DFT results

With PET-OMAD-S+D3(BJ) (machine-learned potential), we obtain for potassium tetrachloropalladate(II) (K$_2$PdCl$_4$) (P4/mmm) ((001) plane strained biaxially by +0.75%) a lowest optical phonon frequency at Γ (imaginary shown as negative) of 90.94 cm^-1.